Simulation summary

compound & space group & case & theory & remark & result \\
\hline
a-SiO2 (4.1 OH/nm²) & - & reaction [C4H12NSi]* + Mo(C6H6)2 → [C4H12NSi]Mo(C6H6)* + C6H6 at a full inhibitor layer of bis(dimethylamino)dimethylsilane (bound by SiMe2(NMe2)2 + H* → SiC4H12N* + C2H7N; 2.1 per nm²), 1.45 nm² periodic slab, gas held at 10 Pa & transition-state theory on r2SCAN+rVV10 & not checked against measurements; a structure isn't fully relaxed; from a constrained structure, not a true saddle; one patch of a glass that a learned potential made; the slab has a lower form; with estimated vibrations & log10 of the reaction probability per surface collision at 250 °C -19.7 \\
anatase TiO2 & I41/amd & Cu on Ti's site, charge 0, spin 3/2, about C2v symmetry, nucleus: O with 2 Ti at 1.88 to 1.96 Å and 1 Cu at 1.96 Å, 1.96 Å from the atom with the most spin, mean of 2 alike & hybrid DFT (HSE06) & a lower, rearranged state exists & ¹⁷O isotropic hyperfine coupling constant -23.8 MHz; ¹⁷O anisotropic HFCC A_aniso (A∥ = A_iso + 2A_aniso) -7.28 MHz; ¹⁷O quadrupole coupling constant -3.80 MHz; EFG asymmetry parameter η 0.27; Voronoi atomic spin population ρ 0.128 electrons; s contribution to the site's PAW-sphere spin magnetisation 0.009 electrons \\
alpha-gallium(III) nitride & - & tungsten in an interstitial position (W_{i}), spin magnetic moments of 0 and 1 μB in charge states +6 and +5, respectively, metastable in charge state +5 & HISS & the same atoms are lower as another defect; an unsure charge correction; such barriers missed their lab check, and real ones can be far lower & Marcus barrier for conduction-band electron capture by the +6 charge state 2.26 eV; classical h⁺ capture barrier (CCD curve crossing, q_initial = +5) 0.02 eV; Marcus barrier for hole capture in charge state +5 0.01 eV \\
the reaction CH3NHCH2CH* → CH3NHCH2C* + H* on Ni(111) & - & - & RPBE//rev-vdW-DF2 & not checked against measurements & energy change of the surface reaction, each species adsorbed on its own -0.21 eV \\
a-InGaO (In:Ga = 1:1) & - & Ga atom (neighbours O at 1.81, 1.83 and 1.90 Å; nearest metal Ga at 2.88 Å; 1.77 Å from the defect) with the most spin in its sphere at an O vacancy (charge +1; the missing O was bonded to 1 In and 2 Ga; nearest metals Ga at 1.8 Å, Ga at 1.9 Å, In at 2.3 Å, In at 3.5 Å and Ga at 3.6 Å) & DFT (r2SCAN) & not checked against measurements; a learned potential made the glass; this method's Ga and In couplings were 30 to 70% too small in two measured radicals; the isotropic part lacks core polarization; this form is never the stable one in HSE06 & a_iso for ⁶⁹Ga 1076 MHz; ⁶⁹Ga principal HFCC (smallest in magnitude) 1019 MHz; ⁶⁹Ga hyperfine tensor eigenvalue of second-largest magnitude 1025 MHz; largest-magnitude principal value of the ⁶⁹Ga hyperfine tensor 1185 MHz \\
reaction Si2H6* → 2 SiH3* on Si-terminated C54-TiSi2(111) & - & - & optB88-vdW//rev-vdW-DF2 & the same calculation in rev-vdW-DF2 missed its lab check; no saddle, as the path falls straight to the products & E_max(proposed path) − E(adsorbed reactant) 0.38 eV; highest energy on the proposed pathway, relative to the vapor-phase reactant -0.14 eV \\
gaseous HfO(OH)2⁺ & - & doublet, cation of: dihydroxooxohafnium & ωB97X-D3(BJ) & - & shortest distance from the central hafnium atom to a ligand oxygen atom 1.867 angstrom; maximum Hf–O distance (central atom to ligand) 1.953 angstrom; minimum O-Hf-O angle 108 °; ∠(O–Hf–O)_max 118 ° \\
bare W(110) versus amorphous SiO2 with 4.1 OH per nm² & - & initial uptake of dichlorobis(cyclopentadienyl)hafnium after the inhibitor (dimethylamino)trimethylsilane (100 Pa; a layer with a one-molecule gap in each cell wherever it stays), precursor at 10 Pa & transition-state theory on optB88-vdW//r2SCAN+rVV10 (no better than guessing on published processes) & r2SCAN+rVV10 missed its lab check on sticking probabilities; first steps on ideal surfaces, not a film's selectivity; one patch of a glass that a learned potential made; the limits are for a further step that takes 1 s or no time; the reference surface relaxed to a lower form; the slab has a lower form; this approach missed its lab check on selectivity; uptake on SiO2 may be too high; uptake on W(110) may be too high & lower bound on log10(r_uptake on W(110) / r_uptake on SiO2) at 250 °C 8.2; maximum log10 ratio of uptake rates, W(110) over SiO2, at 250 °C (upper bound) 10.0 \\
gaseous WS3 & - & name: tungsten trisulfide & ωB97M-V//ωB97X-D3(BJ) & not checked against measurements & VIE 8.93 eV; AIE 8.79 eV; vertical electron affinity 3.39 eV; AEA 3.81 eV \\
Si52N56H16 model of Si-rich a-SiN:H with 13% hydrogen content & - & reaction Si-N + H2 → Si-H + H-N of one molecule with one Si-N bond, at one 1.79 Å bond picked as typical, with the attacked Si bonded to 1 H, 2 N and 1 Si, and the leaving N to 3 Si at angles of 108° and 115° to the bond & r2SCAN+rVV10 & this method missed its lab check on reaction energies; the glass is a bond-switching model & ΔEr with respect to the isolated gas molecule and the empty glass host (exothermic if < 0) 1.09 eV \\
Ru(acac)2(CO)2 adsorbed on Ru(10-15) & - & acac: acetylacetonate & optB88-vdW//rev-vdW-DF2 & the same calculation in rev-vdW-DF2 missed its lab check on binding energies; some starts fell apart, so it may be short-lived & harmonic ΔG_ads at 200 °C, 10 Pa -1.74 eV; harmonic ΔG_ads at 300 °C, 10 Pa -1.38 eV; harmonic ΔG_ads at 400 °C, 10 Pa -1.03 eV \\
m-hafnium dioxide & - & arsenic incorporated on the hafnium sublattice (As_{Hf}), spin-polarized, total moment 1 μB at charge state 0 and 0 μB at charge state -1 & hybrid DFT (HSE06) & one charge is never the lowest (negative U); such energies were too low in their lab check & classical (Franck-Condon) emission energy for radiative electron capture at charge 0 2.62 eV; vertical excitation energy from the defect level to the CBM, initial charge state -1 4.83 eV \\
amorphous Si3N4 with surface densities of 4.3 NH2 and 4.3 NH per nm² & - & reaction [CO2]H* + RuO4 → [CO2]ORuO2(OH)* at a full inhibitor layer of HCOOH (bound by HCOOH + NH2* → CHO2* + NH3; 4.3 per nm²), less one molecule per cell,, A = 1.16 nm² per cell & r2SCAN+rVV10 & not checked against measurements; its edge-sharing tetrahedra may be unusually reactive; one patch of a glass that a learned potential made; the slab has a lower form & apparent barrier (transition state vs. separated reactants) 0.12 eV; Ea from the adsorbed state 0.78 eV; ΔE_rxn (separated reactants → adsorbed products) -2.33 eV \\
4H-carborundum & - & boron in an interstitial position (B_{i}) & DFT (r2SCAN) & - & net atomic charge of B from Bader analysis, defect charge state +3 1.77 e; net atomic charge of B from Bader analysis, defect charge state +2 1.37 e; net atomic charge of B from Bader analysis, defect charge state +1 0.75 e; net atomic charge of B from Bader analysis, defect charge state -1 -0.64 e \\
AlN (aluminium nitride) & P6_3mc, hexagonal & cleavage along a (10-10) plane doped with P at N sites, WZ structure, 1 P per 4 primitive 2D cells (1.62 per nm²), cell charge q = 0, cut where the layer spacing is 1.79 Å, Al and N outermost on each face, P on the cleaved face after relaxation & DFT (r2SCAN) & may depend on the slab's thickness; may be a surface state & ionization energy from the highest occupied level of the P-containing surface 5.45 eV \\
entrance-channel complex of the gas-phase HfI4 + Si(NH2)4 → Hf(NHSi(NH2)3)I3 + HI reaction & - & singlet; second reactant: a molecular model of an amino group; surface modeled: silicon nitride & ωB97X-D3(BJ) & - & H–I distance (bond formed in the reaction) 3.04 angstrom; Mayer bond order (MBO) of the H–I bond created during the reaction 0.00 \\
hydroxylated bixbyite In2O3(111) substrate with 3.4 × 10¹⁴ bridging OH groups/cm² & - & C atom (in CH3O3S; bonded to 3 H and S) of the adsorbed product of the step OH* + MeSO3H → O3SMe* + H2O, surface concentration Γ = 0.56 nm⁻² & PBEsol ΔSCF on r2SCAN+rVV10 geometries & its lab check passed, but had no case like this; the product may have lower forms & C 1s core ionization energy (relative to the vacuum level of the surface with no adsorbate, calibrated using one experimental peak) 290.76 eV \\
reaction acac* → CH3C(O)CHC(CH2)O* + H* on Si-terminated NiSi2(111) & - & acac: acetylacetonate & harmonic transition-state theory on rev-vdW-DF2 & this method missed its lab check on barriers & log₁₀ of the forward rate constant kf (s⁻¹) at 200 °C 7.3; log₁₀ of the forward rate constant kf (s⁻¹) at 300 °C 8.1; log₁₀ of the forward rate constant kf (s⁻¹) at 400 °C 8.7; 300 °C reverse rate constant per site at unit coverages, log10(k/s⁻¹) 8.3 \\
SiFI2* dissociation to SiFI* + I* on the NiSi(111) surface exposing both Ni and Si & - & - & rev-vdW-DF2 & this method missed its lab check & activation energy from the adsorbed reactant 0.09 eV \\
gas-phase DEA reaction WFCl5 + e⁻ → WFCl4 + Cl⁻ & - & - & PBE0-D3(BJ)//ωB97X-D3(BJ) & not checked against measurements & thermodynamic energy threshold E_thr at 0 K -1.25 eV \\
gaseous BMe(NH2) & - & name: amido(methyl)boron & B2GP-PLYP-D3(BJ)//ωB97X-D3(BJ) & not checked against measurements & VIE 7.43 eV; AIE 6.05 eV \\
Si(110), with one H on each top Si atom & - & etch step (*Si)(*SiH)2SiH + HBr(g) → (*Si)(*SiH)SiHBr + *SiH2 (HBr breaking the Si-Si chain bond), 1.25 nm² cell & r2SCAN+rVV10 & - & change in zero-point energy from the adsorbed reactant to the transition state -0.02 eV; zero-point vibrational energy (ZPVE) contribution to the transition state energy relative to isolated reactants 0.00 eV; zero-point contribution to the adsorption energy of the reactant 0.02 eV; ΔZPE of reaction, from isolated reactants to product 0.08 eV \\
AlI3* on Al/Ni-terminated NiAl(110) & - & - & rev-vdW-DF2 & this method missed its lab check on binding energies & harmonic ΔG_ads at 200 °C, 10 Pa -0.73 eV; harmonic ΔG_ads at 300 °C, 10 Pa -0.47 eV; harmonic ΔG_ads at 400 °C, 10 Pa -0.21 eV \\
amorphous In-Ga-Zn-O (In:Ga:Zn = 10:1:1) & - & In atom (bonded to 5 O at 2.04 to 2.38 Å), defect-free quenched configuration #4 & DFT (r2SCAN) & such values missed their lab check, which had only other elements; a learned potential made the glass & ¹¹⁵In quadrupolar coupling constant C_Q -308 MHz; EFG asymmetry parameter η 0.73 \\
clean Cu(111) & - & reaction BuPO3H2 → O2P(OH)Bu* + H* (by O-H scission; BuPO3H2 = butylphosphonic acid), 1.48 nm² periodic slab, gas held at 10 Pa & transition-state theory on optB88-vdW//r2SCAN+rVV10 & r2SCAN+rVV10 missed its lab check on sticking probabilities; assumes that the H is carried off & log10 of the net rate per site in s⁻¹ at 150 °C, for this reaction in the absence of competing ones 4.3; log10 of the net rate per site in s⁻¹ at 250 °C, for this reaction in the absence of competing ones 3.9; log10 of the net rate per site in s⁻¹ at 350 °C, for this reaction in the absence of competing ones 3.3; log10 of the net rate per site in s⁻¹ at 450 °C, for this reaction in the absence of competing ones 2.7 \\
O-site vacancy in 1:2 In:Zn amorphous oxide (cation atomic ratio) & - & EF at the CBM, referenced to ½O2 & DFT (r2SCAN) & a learned potential made the glass; not checked against measurements & σEf at the most stable site, over samples, q = +2 0.24 eV; σEf at the most stable site, over samples, q = 0 0.24 eV \\
one Re atom on free-standing monolayer h-BN with a four-atom hole (one B and its three neighbours) & - & where it lands & r2SCAN+rVV10 & - & Bader charge of Re 0.28 e; local magnetic moment on the Re atom from Hirshfeld partitioning 2.45 μ_B; M_tot 3 μ_B; d_min(Re–B) 2.26 angstrom \\
Hf(OMe)4 adsorbed on amorphous Al2O3 with 7.2 OH per nm² & - & coverage 0.90 per nm², intact & RPBE-D3//r2SCAN+rVV10 & not checked against measurements; partly dissociated, with a bond stretched by over 18%; one small patch, and a learned potential made the glass; counts from the monomer, though the vapour can be largely dimers; the surface is metastable, as it has a lower form; a bond of the surface opens & adsorption energy E_ads (negative = exothermic) -2.15 eV \\
a-InGaZnO4 (cooling rate 3 K/ps) & - & In atom (neighbours O at 2.10, 2.17, 2.20, 2.20 and 2.48 Å; nearest metal Ga at 2.93 Å; 1.89 Å from the defect) at an O vacancy (charge +1; the missing O was bonded to 2 In and 1 Ga; nearest metals Ga at 1.7 Å, In at 1.9 Å, In at 2.4 Å, Zn at 3.2 Å and Zn at 3.3 Å) & DFT (r2SCAN) & a learned potential made the glass; this form is never the stable one in HSE06 & atomic s spin population ρs in the PAW sphere 0.035 electrons; p contribution to the atom's net spin in its projector augmented-wave (PAW) sphere 0.045 electrons; local d spin magnetization in the PAW sphere 0.016 electrons \\
the gas-phase dissociation SnOI2⁺ → SnOI⁺ (rearranged) + I & - & - & ωB97M-V//ωB97X-D3(BJ) & not checked against measurements & dissociation energy (T = 0 K) 0.24 eV \\
tricarbonyl(2,3-dimethylbutadiene)ruthenium adsorbed on bare W(110) & - & coverage 0.88 per nm², reacted: split into RuC8H10O2 (on W) and CO (on W), 1 Ru-C bond opened & r2SCAN+rVV10 & this method missed its lab check; other products may be lower & ΔE_ads, reactive, from the gas phase (exothermic < 0) -6.02 eV \\
Al3N4Y & Cm, monoclinic & molybdenum incorporated on the yttrium sublattice (Mo_{Y}), ordered alloy & r2SCAN with HSE06 band edges & less sure for a partly filled d or f shell; an unsure finite-size correction; the host's gap may be too narrow & triple donor level (3+/2+) above Ev 1.17 eV; triple donor level (3+/2+) below Ec 2.54 eV \\